Calculated properties

Q: What does r2SCAN meta-GGA give for Sc2MgO [R3m]?
A: The electrons outside the atoms per formula unit is 0.78.

Q: What does r2SCAN meta-GGA give for Pb5(PO4)3Cl [P63/m]?
A: The mean Bader basin volume (Pb) is 21.0 Å³, the mean Bader basin volume (P) is 2.9 Å³, the mean Bader basin volume (O) is 15.0 Å³ and the mean Bader basin volume (Cl) is 25.8 Å³.

Task: estimate the r2SCAN meta-GGA result for NTi$_3$Tl [Pm-3m].
Answer: states at the Fermi level 0.43 per eV per atom

Q: What does r2SCAN meta-GGA give for Co$_2$Pd [Pnma]?
A: The field gradient Vzz (Pd) is 0.99 ×10²¹ V/m², the field gradient's asymmetry (Pd) is 0.35, the quadrupole coupling size (Pd) is 15.8 MHz and the highest NQR line (Pd) is 4.62 MHz.

Q: What does r2SCAN meta-GGA give for HfLaNi$_2$ [P4/mmm]?
A: The formation energy is -0.3 eV per atom.

Task: estimate the r2SCAN shifted to the HSE06 gap result for NaRhSe2 [P-3m1].
Answer: refractive index at 589 nm (across c) 5.32 and refractive index at 589 nm (along c) 4.09

Task: estimate the r2SCAN meta-GGA result for Cu$_{14}$GaSi [Amm2].
Answer: resistivity times mean free path along worst axis 10.7 ×10⁻¹⁶ Ω m²

Task: estimate the r2SCAN meta-GGA result for ClF$_6$Na$_2$ [P2$_1$/c].
Answer: mean Bader basin volume (Na) 8.6 Å³, mean Bader basin volume (Cl) 10.3 Å³ and mean Bader basin volume (F) 15.8 Å³

Task: estimate the r2SCAN meta-GGA result for Au$_2$SbSc [P4/mmm].
Answer: interband ε2 (3 eV) 13 and interband ε2 (5 eV) 6.7

Q: What does r2SCAN meta-GGA give for Ca$_2$Pt$_3$RhSn$_4$ [P-4m2]?
A: The shear modulus is 22.2 GPa, the Young's modulus is 62.1 GPa, the Poisson ratio is 0.40, the density is 9.45 g/cm³, the hydrostatic bulk modulus is 94.0 GPa and the universal anisotropy index is 0.54.

Q: What does r2SCAN meta-GGA give for AgGaSc$_3$ [Cmcm]?
A: The shear modulus is 39.8 GPa, the Young's modulus is 102 GPa, the Poisson ratio is 0.28, the density is 5.04 g/cm³, the hydrostatic bulk modulus is 77.7 GPa and the universal anisotropy index is 0.90.

Task: estimate the r2SCAN+rVV10 result for Br$_8$Cd$_3$Na$_2$ [C2/m].
Answer: mean Bader charge (Na) 0.87 e, mean Bader charge (Cd) 1.09 e and mean Bader charge (Br) -0.63 e